| Formula | Symmetry | System | Theory | Result |
|---|---|---|---|---|
| CoCuW | No. 151 | - | EAM (force field) | volume 13.1 Å^3/atom |
| Co3NiSi4 | R3 | at 4 GPa | DFT (PBEsol) | calculated energy gap 0.00 eV |